Computed values

PBEsol on HSE06 geometries predicts that the V_Si-Bi_Si complex in diamond cubic Si (charge +1, spin 1, about Cs symmetry, nucleus: Si with 4 Si at 2.35 to 2.36 Å, 5.89 Å from the atom with the most spin, mean of 2 alike) (remark: the ground state is unsure; not a gapped ground state in this method; the isotropic part lacks core polarization) has an isotropic HFCC of ²⁹Si of -5.25 MHz and a ²⁹Si anisotropic HFCC A_aniso (A∥ = A_iso + 2A_aniso) of -0.85 MHz.